First-principles data

Crystal  Symmetry  Case  Theory  Remark  Surface energy per unit area [J/m²]
Ga2Al3P5  R3m  (11-20) surface, 7.7 Å film  HSE06  -  0.93
Nb₅Mo₄  I4/mmm, tetragonal  (110) facet, 20.4 Å thick layer  PBEsol  -  2.71
NbRh₄Al₅  P4/mmm, tetragonal  (110) facet, 6.3 Å thick layer  PET-MAD-S 1.6 (machine-learned potential)  -  2.05
La₄YGa₅  P4/mmm, tetragonal  (110) facet, 5.2 Å thick layer  r2SCAN+SOC  -  0.90
Hf3CSb  Cmcm  (100) surface, 5.2 Å film  MS0  doubtful: it includes the strain energy of another functional's geometry  2.20
KLiCrO₄  I4̄, tetragonal  (100) facet, 11.0 Å thick layer  PET-MAD-S 1.6 (machine-learned potential)  -  0.18
Mn2ZnC  R-3m  (11-20) surface, 8.4 Å film  PBEsol  -  2.40
Ca₅Mg  P4/mmm, tetragonal  (110) facet, 11.1 Å thick layer  SevenNet-l3i5 (machine-learned potential)  -  0.31